Calculated properties

| Compound | Symmetry | Case | Functional | Remark | E_m (F vacancy, 3D) [eV] |
|---|---|---|---|---|---|
| Be3Al2F12 | R-3c | ion: F, by: vacancy, directions: 3 | r²SCAN (on a learned potential's structures, which DFT didn't relax again where its forces were small, with any size correction from that potential's own relaxations) | here with no correction for the supercell's size | 0.82 |
| LaF3 | Pnma, orthorhombic | ion: F, by: vacancy, directions: 3 | r²SCAN (on a learned potential's structures, which DFT didn't relax again where its forces were small, with any size correction from that potential's own relaxations) | here with no correction for the supercell's size | 0.18 |